4H-carborundum, defect pair of Mg substituting for Si and a H interstitial defect (Mg_Si–H_i), 4H polytype, charge 0, spin 1/2, on the quasi-cubic site of Si, about C1 symmetry, nucleus: C with 3 Si at 1.85 to 1.87 Å and 1 Mg at 2.07 Å, with the most spin | DD-PBE0 on HSE06 geometries | isotropic HFCC for ¹³C: 35.1 MHz | dipolar part of the ¹³C hyperfine interaction, (A∥ − A_iso)/2: 40.1 MHz | local spin population from Voronoi analysis: 0.411 electrons